At the rev-vdW-DF2 level, Ir(111) slab with a CHC adsorbate layer (1.03 nm² of surface per periodic cell) shows a work function (3.9 per nm²) of 4.41 eV and a mean Bader charge per adsorbate (3.9 per nm²) of -0.46 e.
According to r2SCAN+rVV10, pseudomorphic Al on bare ZrN(100) (2 monolayers) has a work function of 4.30 eV, a shortest distance from the first layer to substrate N of 1.97 Å, a Bader charge per atom of the first layer of 0.35 e and a magnitude of the top layer's Hirshfeld spin moment per atom of 0.00 μB.
At the r2SCAN+rVV10 level, initially bare Ru(0001), after adsorbing 4.0 O per nm² (0.76 nm² cell) (remark: this method missed its lab check on level shifts) shows a work function of 5.28 eV and a change in work function from the unmodified surface of 0.20 eV.
At the r2SCAN+rVV10 level, coherently strained Cu on Al(111) (2 ML coverage) shows a work function of 4.44 eV, a shortest distance from the first layer to substrate Al of 2.53 Å, a magnitude of the top layer's Hirshfeld spin moment per atom of 0.00 μB and a top layer's d-band centre relative to the Fermi level of -2.31 eV.
According to RPBE//r2SCAN+rVV10, initially bare Pt(110), after adsorbing 9.2 Cl per nm² (0.87 nm² cell) (remark: its electronic state is in doubt; r2SCAN+rVV10 missed its lab check on level shifts; r2SCAN+rVV10's magnetism here may be an artefact) has a work function of 6.33 eV and a change in work function from the unmodified surface of 1.21 eV.
At the r2SCAN+rVV10 level, initially bare Au(100), after adsorbing 5.9 Br per nm² (1.34 nm² cell) (remark: this method missed its lab check on level shifts) shows a work function of 5.91 eV and a change in work function from the unmodified surface of 0.78 eV.
At the rev-vdW-DF2 level, an adlayer of atomic C on Si-terminated ZrSi2(021) (axes c < a < b) (0.92 nm² cell) (remark: the surface itself rearranges) shows a work function (8.7 per nm²) of 4.53 eV, a mean Bader charge per adsorbate (8.7 per nm²) of -2.32 e, a work function (10.9 per nm²) of 4.41 eV, a mean Bader charge per adsorbate (10.9 per nm²) of -2.34 e, a work function (12.0 per nm²) of 4.78 eV and a mean Bader charge per adsorbate (12.0 per nm²) of -2.29 e.
According to DFT (r2SCAN), a freestanding [110]-oriented nanowire, 0.8 nm in diameter, of ruthenium aluminide [Pm-3m] (Al8Ru8 per period, 16 atoms in total) (remark: this method missed its lab check on elements' work functions; magnetic here, unlike the bulk, perhaps spuriously) has a work function of 4.26 eV.
At the rev-vdW-DF2 level, an adlayer of TiCp on Si-terminated C49-TiSi2(021) (axes a < c < b) (1.36 nm² of surface per periodic cell) (remark: lies above a mixture of thinner and denser layers in rev-vdW-DF2) shows a work function (3.7 per nm²) of 3.67 eV and a mean Bader charge per adsorbate (3.7 per nm²) of 0.59 e.
At the DFT (r2SCAN) level, a freestanding [0001]-oriented nanowire, 0.96 nm in diameter, of palladium silicide [P-62m] (Pd12Si6 per period, 18 atoms in total) (remark: this method missed its lab check on elements' work functions) shows a work function of 4.47 eV.
According to r2SCAN on rescaled PBEsol geometries, a freestanding [2-1-10]-oriented nanowire, 0.87 nm in diameter, of cobalt [P63/mmc] (periodic cell containing 14 atoms) (remark: this method missed its lab check on elements' work functions) has a work function of 4.49 eV.
At the DFT (r2SCAN) level, a free-standing (101) nanofilm (thickness 0.75 nm) of copper dialuminide [I4/mcm] (12 atomic layers thick, terminated on each side by Al 0.34 Å above the next Cu plane before relaxation, ordered top-side H adsorption at 4.3×10¹⁴ atoms/cm²) (remark: this method missed its lab check on elements' work functions) shows a work function (mean of the top and bottom faces) of 4.50 eV.